HSE06 hybrid DFT run on (11-20)-oriented NiCo3Rh2 surface (No. 156), 6.4 Å thick film finished: mean density of states in a window of roughly ±0.2 eV centred on E_F = 0.239 states/eV per atom, spin polarization around the Fermi energy = -15.95 %, largest local magnetic moment (spin contribution) = 2.252 Bohr magnetons
r²SCAN+rVV10 run on Zr3N2 (No. 167) finished: mean density of states in a window of roughly ±0.2 eV centred on E_F = 0.416 states/eV per atom
r2SCAN meta-GGA run on ZrAu2, (110) film, about 10 Å thick, with Pd for the outermost Au finished: mean density of states in a window of roughly ±0.2 eV centred on E_F = 0.503 states/eV per atom
DFT (PBEsol) run on (10-11)-oriented Cu8Ag surface (No. 148), 11.3 Å thick film finished: mean density of states in a window of roughly ±0.2 eV centred on E_F = 0.308 states/eV per atom